r2SCAN run on LaScAl6 in P-6m2 finished: permittivity at 633 nm (ε1) = 1.1, permittivity at 633 nm (ε2) = 35
r2SCAN+rVV10 run on Ba2Zn2I in R-3m finished: permittivity at 633 nm (ε1) = -1.7, permittivity at 633 nm (ε2) = 7.0
r2SCAN run on Y5ScPd6 in Immm finished: permittivity at 633 nm (ε1) = -6.8, permittivity at 633 nm (ε2) = 8.5
r2SCAN run on HfCuGe in Pnma finished: permittivity at 633 nm (ε1) = 8.6, permittivity at 633 nm (ε2) = 19